{"compound": "β-Ga2O3", "space_group": "C2/m", "system": "Fe on Ga's site next to Li on Ga's site, in its lowest form at each charge", "method": "HSE06", "remark": "the supercell may bias an open shell's anisotropy; not checked against measurements", "lowest principal value of the elastic dipole (positive if it expands the crystal) (charge -2, Fermi level at the valence band top) [eV]": 5.8, "middle principal value of the elastic dipole (positive if it expands the crystal) (charge -2, Fermi level at the valence band top) [eV]": 6.1, "highest principal value of the elastic dipole (positive if it expands the crystal) (charge -2, Fermi level at the valence band top) [eV]": 7.0}
{"compound": "the reaction Co(tmeda)* → Co* + tmeda* on Co/Si-terminated CoSi2(110)", "system": "tmeda: tetramethylethylenediamine", "method": "rev-vdW-DF2", "remark": "this method missed its lab check; the saddle is mainly another motion than the bond's breaking", "activation barrier from the adsorbed reactant [eV]": 0.48}
{"compound": "orthorhombic Sb2S3", "system": "C interstitial", "method": "DD-RSH-CAM", "remark": "a lower state may be missing; a further charge may be stable; this method missed its lab check", "highest stable charge [e]": 4, "lowest stable charge [e]": -2}
{"compound": "α-quartz GeO2", "system": "H interstitial adjacent to the H interstitial, charge +1, spin 1/2, about C1 symmetry, nucleus: H with 1 O at 0.98 Å, part of the defect, 2.81 Å from the atom with the most spin", "method": "r²SCAN on HSE06 geometries", "remark": "this charge is never the stable one", "isotropic ¹H hyperfine coupling a [MHz]": 27.1, "axial ¹H hyperfine coupling b (A∥ = a + 2b) [MHz]": 6.17, "net spin on the atom (in its Voronoi cell) [electrons]": 0.019}